Simulation summary

crystal & symmetry & case & functional & result \\
\hline
strontium manganese oxide (SrMnO3) & Pm-3m & (110)-oriented surface, top layer half a layer of O, then SrMnO & r2SCAN+U & sphere-integrated magnetic moment of the topmost manganese atoms 2.34 μB \\
pyroxmangite (MnSiO3) & P-1 & (01-1)-oriented surface, top layer O (out of MnSiO4), then Mn, O, MnSiO3 (out of MnSiO4), O, MnSi, MnO2, 2 O, MnSi2O2, O, MnO3 and MnSi2 & r2SCAN+U & sphere-integrated magnetic moment of the topmost manganese atoms 4.02 μB \\
TiMo3N4 & Pm-3m & (110) surface, ending in half a plane of Mo2N2 over TiMoN2 & r2SCAN meta-GGA & sphere-integrated magnetic moment of the topmost molybdenum atoms 0.03 μB \\
strontium manganese arsenide (SrMn2As2) & I4/mmm & (103)-oriented surface, top layer Mn, then As & r2SCAN meta-GGA & sphere-integrated magnetic moment of the topmost manganese atoms 4.07 μB \\
titanium indium oxide (Ti6In2O) & C2/m & (100)-oriented surface, top layer TiIn, then 2 Ti & r2SCAN meta-GGA & sphere-integrated magnetic moment of the topmost titanium atoms 0.12 μB \\
strontium chromium fluoride (SrCrF4) & I4/mcm & (100)-oriented surface, top layer 2 F, then SrCr & r2SCAN+U & sphere-integrated magnetic moment of the topmost chromium atoms 2.97 μB \\
Sr3CaIr2O9 & P21/c & (100) surface, ending in half a plane of Ca over O and Sr & r2SCAN meta-GGA & sphere-integrated magnetic moment of the topmost iridium atoms 0.78 μB \\
(001)-oriented SrMo2O2(P2O7)2 surface & P2_1/c & top layer O, then O, P and O & r2SCAN+U & sphere-integrated magnetic moment of the topmost molybdenum atoms 0.41 μB \\